Computed values

formula	space group	system	method	magnetic moment [μB/atom]
CuGeF6	P-1	-1% biaxial strain in the (001) plane	sX-LDA	0.12
WVSe₂Te₂	P3m1	-	SCAN+rVV10	0.17